* the gas-phase ligand exchange Al(C2H5)(CH3)Cl + Zn(C2H5)2 → Al(C2H5)2Cl + Zn(C2H5)(CH3): transition-state theory with Eckart tunneling on r2SCAN-D4//ωB97X-D3(BJ) (remark: not checked against measurements; overstated, as the saddle lies below the reactants) log₁₀[k_∞(100 °C)/(cm³ molec⁻¹ s⁻¹)] -9.9, log₁₀[k_∞(200 °C)/(cm³ molec⁻¹ s⁻¹)] -10.2, log₁₀[k_∞(300 °C)/(cm³ molec⁻¹ s⁻¹)] -11.0, log₁₀[k_∞(400 °C)/(cm³ molec⁻¹ s⁻¹)] -11.7
* AlGa3P4 [P-43m, cubic], point defect Pt_Al, ordered alloy: r2SCAN with HSE06 band edges (remark: spin-orbit coupling matters here, and is left out; less sure for a partly filled d or f shell; a lower state may be missing; a charge may not be stable) transition level ε(0/+) measured from the VBM 0.83 eV, donor ionization energy (0/+) 1.46 eV, acceptor ionization energy (-/0) 0.98 eV, transition level ε(-/0) measured down from the CBM 1.30 eV
* hafnium zirconate [Pc, monoclinic], Sc_Hf–La_Zr complex, polar orthorhombic phase, Hf and Zr in alternate (001) planes, charge -1, spin 1/2, about C1 symmetry, nucleus: Sc with 7 O at 2.03 to 2.40 Å, part of the defect, 2.09 Å from the atom with the most spin: PBEsol on HSE06 geometries (remark: not checked against measurements; this charge is never the stable one; the sign means little, as η is near 1) nuclear quadrupole coupling constant of ⁴⁵Sc -6.13 MHz
* Ru(0001) surface with a 1/4 ML p(2×2) oxygen adlayer in hcp hollow sites, Co atom (in C12H9Co2O6; bonded to 5 C, and to 2 Ru of the surface) of reacted dicobalt hexacarbonyl tert-butylacetylene (split into C12H9Co2O6 (on O and Ru) and H (on Ru)), surface coverage 0.57 nm⁻²: r2SCAN on r2SCAN+rVV10 geometries (remark: other products may be lower) Bader effective charge of cobalt in the ground state 0.58 e, Co Bader charge (core-hole state, incl. hole charge) 0.42 e, core-hole-induced increase in the adsorbate's Bader electron count (overestimates CT) 0.95
* 2H-aluminium nitride, Vac_N–B_Al complex, net spin moment: 1 μB for charge -2, 0 μB for charge -3, metastable defect configuration for charge -2: DD-r2SCAN (remark: it has rearranged away from the named sites; one charge is never the lowest (negative U); the same atoms are lower as another defect; such values missed their lab check) vertical emission energy for radiative electron capture at charge state -2 0.09 eV, vertical electron photoionization energy of the defect in charge state -3 2.03 eV, vertical transition energy for radiative hole capture, initial charge state -3 4.62 eV, vertical excitation energy from the VBM to the defect level, initial charge state -2 6.56 eV
* a Ge dangling bond (backed by three Ge) near the interface of GeO2 on Ge(110), 0.8 Å into the Ge from interface 2, total charge 0, reaction: Ge• + H2 → Ge-H + H: HSE06 + transition-state theory with a kT/h prefactor (remark: one path at one site in one model; the released atom ends up bonded, not free; not checked against measurements) log₁₀ of the forward reaction rate (s⁻¹) including zero-point energy at 125 °C -1.5, log₁₀ of the forward reaction rate (s⁻¹) including zero-point energy at 400 °C 4.6, log10(k_reverse [s⁻¹]) at 125 °C, incl. ZPE 4.1, log10(k_reverse [s⁻¹]) at 400 °C, incl. ZPE 7.9
* SiO2(101) (α-cristobalite, 4.9 single silanols/nm²), band of the O-H stretch of OH bonded to Ru and Si (one mode per cell) at the reacting site before the step O-Ru(C5H5)* + HCOOH → O-Ru(O2CH)* + CpH (earlier: RuCp2 binds at O-H and loses Cp as CpH), lateral cell size 1.6 nm²: DFT (PBEsol) mean internuclear distance r of the bonds taking part in the stretch 0.973 Å
* gas-phase Co(acac)2···(CH3)3CNH2 reactant complex for protolysis to Co((CH3)3CNH)(acac) + acetylacetone, quartet; Hacac: acetylacetone (enol), acac: acetylacetonate: r2SCAN-D4//ωB97X-D3(BJ) (remark: not checked against measurements) ΔH_298 with respect to the isolated reactants -51.9 kJ mol⁻¹
* N2O* → NO* + N* on Mo(110), 1.1 C6H5CH3 per nm² precoverage, simulation cell of 1.75 nm² in the surface plane: r2SCAN+rVV10//rev-vdW-DF2 (remark: the same calculation in rev-vdW-DF2 missed its lab check on clean surfaces' barriers; an adsorbed state may be short-lived; it may split as it lands; the top lies below the separated reactants or products) reaction barrier measured from the adsorbed reactant -0.05 eV
* amorphous In-Ga-Zn oxide (In:Ga:Zn = 3:2:1), In atom (neighbours O at 2.11, 2.14, 2.18, 2.20, 2.29 and 2.36 Å; nearest metal Ga at 2.96 Å), defect-free, quenched sample 5: LAK ΔSCF on r2SCAN geometries (remark: not checked against measurements; a learned potential made the glass) ΔBE(In 3d) relative to the In mean in the defect-free film 0.09 eV
* amorphous oxide with a metal composition of In:Ga:Zn = 1:3:6, Zn atom (bonded to 4 O; 2.34 Å from the defect) at an O vacancy with one H 2.4 Å away (charge -1; as H on metal; the missing O was bonded to 2 In, 1 Ga and 1 Zn; the metals nearest to the vacant site are In at 1.7 Å, Ga at 1.9 Å, Zn at 2.3 Å, In at 2.6 Å and Zn at 3.4 Å): r2SCAN meta-GGA (remark: such values missed their lab check; a learned potential made the glass; it may ionize in a larger cell; metals trap two of the electrons, and in HSE06 such forms are almost never as stable as charge +1) ⁶⁷Zn quadrupolar coupling constant C_Q 39.9 MHz, η_Q 0.27
* rutile titanium(IV) oxide, point defect Os_Ti, charge -1, spin 1/2, about C2h symmetry, nucleus: Ti with 6 O at 1.87 to 2.05 Å, 2.84 Å from the atom with the most spin, mean of 2 alike: HSE06 hybrid DFT (remark: hardly checked against measurements for such a metal) ⁴⁷Ti hyperfine matrix eigenvalue with the smallest absolute value -0.02 MHz, principal value of A(⁴⁷Ti) with the second-largest magnitude -0.45 MHz, ⁴⁷Ti principal hyperfine coupling constant (largest in magnitude) -1.04 MHz, a_iso^core(⁴⁷Ti) -0.53 MHz
* oxygen vacancy in amorphous In–Ga–Zn–O (In:Ga:Zn = 3:1:2), mean over 3 sites with 2 In + 1 Ga + 1 Zn around the O site, Fermi level at the conduction band minimum, against ½O2: HSE06 hybrid DFT (remark: a learned potential made the glass; not checked against measurements) formation energy at charge +2 2.49 eV
* α-aluminum(III) oxide [R-3c, rhombohedral], point defect Pt_i, net spin moment: 0 μB for charge 0, 1 μB for charge -1, metastable defect configuration for charge 0: DD-r2SCAN (remark: one charge is never the lowest (negative U); from an extrapolated curve; such values missed their lab check) relaxation energy in charge state -1, from the equilibrium geometry of charge state 0 2.65 eV
* β-Si3N4(0001) surface without terminating groups, etch step Br2(g) → Br (on 1 N and 1 Si) + Br (on 1 Si) (Br2 breaking its Br-Br bond), periodic slab with a lateral area of 1.50 nm²: r2SCAN+rVV10 (remark: not checked against measurements; a lower path may exist; the surface is metastable, as it has a lower form) E_a (from the adsorbed state) 0.57 eV, transition state energy E_TS referenced to the free reactants -0.91 eV, backward barrier 0.93 eV
* 4H-carborundum [P6_3mc, hexagonal], Cl_C–C_Si complex, C_h–Si_k site pair, total magnetization 1 μ_B (q = 0) and 0 μ_B (q = -1): HSE06 + one-dimensional multiphonon theory (remark: the same atoms are lower as another defect; depends on the cell's size; such values missed their lab check badly, and real capture can be far faster) electron trapping cross-section at 300 K, direct multiphonon mechanism, trap charge 0 before capture 1.2e-14 cm², electron trapping cross-section at 150 K, direct multiphonon mechanism, trap charge 0 before capture 1.8e-14 cm², electron trapping cross-section at 450 K, direct multiphonon mechanism, trap charge 0 before capture 9.9e-15 cm², electron trapping coefficient at 300 K via direct multiphonon emission, trap charge state 0 prior to capture 2.4e-07 cm³/s, thermal activation energy of σ_n near 300 K, electron capture at q = 0 -0.01 eV
* amorphous oxide with a metal composition of In:Ga:Zn = 1:1:4, Zn atom (bonded to 4 O; 3.86 Å from the defect) at an O vacancy (charge +2; the missing O was bonded to 1 In, 1 Ga and 2 Zn; nearest metals Zn at 2.1 Å, Zn at 2.3 Å, Ga at 2.3 Å, In at 2.6 Å and Ga at 2.9 Å): HSE06 on r2SCAN geometries (remark: such values missed their lab check; a learned potential made the glass) ⁶⁷Zn quadrupolar coupling constant C_Q 13.4 MHz
* clean Si0.5Ge0.5(100) with the p(2×2) buckled-dimer reconstruction, one impact of a neutral 25 eV Ar atom, incident along the normal, aimed at a point 0.1 Å from the highest atom, which is Ge, on a line that passes 0.09 Å from Ge at the top and 1.84 Å from Ge 1.7 Å below the top, slab at 0 K: PBEsol on r2SCAN geometries (remark: not checked against measurements; a longer run might end differently; one trajectory, not a mean) E_final − E_initial (relaxed slab + outgoing species at rest vs. untouched slab + free projectile) 2.88 eV
* elemental silicon [Fd-3m, cubic], Ti interstitial at the 90° Shockley partial dislocation, Burgers vector 1/6⟨112⟩, line along ⟨110⟩, glide plane (111), core structure: glide set, with the single-period reconstruction, one defect per 15.4 Å of line: r2SCAN meta-GGA nearest-neighbour distance of Ti in the bulk, charge state +1 2.47 Å, net charge on the titanium atom from Löwdin population analysis, for the bulk defect with total charge +1 0.51 e, Hirshfeld magnetic moment of Ti in the bulk in charge state +1 1.41 μ_B
* loss of one H atom from adsorbed CH2CHCC to the surface, forming CHCHCC* and H*, on Al-terminated Ni2Al3(10-11): harmonic transition-state theory on optB88-vdW//rev-vdW-DF2 (remark: the same calculation in rev-vdW-DF2 missed its lab check on barriers) decadic logarithm of the forward rate coefficient in s⁻¹ at 200 °C 0.7, decadic logarithm of the forward rate coefficient in s⁻¹ at 300 °C 3.0, decadic logarithm of the forward rate coefficient in s⁻¹ at 400 °C 4.5, base-10 logarithm of the per-site reverse rate constant in s⁻¹ at 300 °C and unit coverages 3.3
* interstitial O near the interface of amorphous Al2O3 on β-Ga2O3(-201), 0.7 Å into the β-Ga2O3 from interface 1, bonded to 3 Ga at charge +1, bonded to 3 Ga at charge -2: HISS (remark: one site in one model; a metastable level in HSE06; the defect moves or rebonds away from this site; its depth differs with its charge; the same calculation in HSE06 missed its lab check) thermodynamic transition level ε(0/-1) relative to the β-Ga2O3 VBM 4.83 eV
* antipolar Pbca ZrO2:Al (Al on 12.5% of cation sites, compensating O vacancies on 3.12% of O sites), adjacent cation planes normal to c of the polar phase filled with dopant in turn, fully relaxed Zr28Al4O62 supercell: r2SCAN meta-GGA (remark: not checked against measurements; the polar phase is strongly distorted) E − E_Pca2_1 30.2 meV per formula unit
* H-adsorbed Nb(110) (θ = 9.8 H/nm², initially adsorbate-free surface), reaction 1/2 H2(g) → H(surface), lateral cell area of 0.92 nm²: r2SCAN+rVV10 (remark: this method missed its lab check) average reaction energy from zero to this coverage -1.07 eV, interval-averaged reaction energy (coverage from 6.5/nm² to the current coverage) -1.02 eV
* aqueous [Ru(SO4)2(OH)(H2O)3]²⁻, octahedral, doublet, ligand bound by 2 sulfuryl O; ligand, in any protonation state: sulfate: B3LYP-D4/C-PCM with 12 explicit outer waters mean interatomic distance from Ru to the ligand's sulfuryl O 2.077 Å, mean bond length ⟨Ru–OH⟩ 1.945 Å, average Ru–OH₂ bond length 2.108 Å, number of solute–outer water hydrogen bonds with the solute as donor 3, total number of HBs accepted from the outer solvating waters 12